First-principles data

indium gallium zinc oxide (#10), F_O-Fᵢ pair, cation-ordered supercell, global-minimum configuration found per charge state by HSEsol (remark: not checked against measurements) → lowest principal value of the elastic dipole (positive if it expands the crystal) (charge 0) 6.7 eV, middle principal value of the elastic dipole (positive if it expands the crystal) (charge 0) 13.9 eV, highest principal value of the elastic dipole (positive if it expands the crystal) (charge 0) 17.7 eV
beta-Ga2O3 (C2/m), K on Ga's site, in its lowest form at each charge by DD-r2SCAN (remark: not checked against measurements) → lowest principal value of the elastic dipole (positive if it expands the crystal) (charge -2, Fermi level at the valence band top) 18.0 eV, middle principal value of the elastic dipole (positive if it expands the crystal) (charge -2, Fermi level at the valence band top) 20.5 eV, highest principal value of the elastic dipole (positive if it expands the crystal) (charge -2, Fermi level at the valence band top) 27.1 eV